Computed values

Formula, Case, Method, Remark, ⁶⁹Ga isotropic hyperfine coupling [MHz], Ga-69 dipolar hyperfine constant A_dip (A∥ = A_iso + 2A_dip) [MHz]
hexagonal GaN, "substitutional Mn on the Ga site next to substitutional Sn on the Ga site, charge 0, spin 5/2, about C1 symmetry, nucleus: Ga with 4 N at 1.90 to 1.96 Å, 3.17 Å from the atom with the most spin, mean of 2 alike", HSE06 hybrid DFT, the isotropic part lacks core polarization, 9.01, 0.62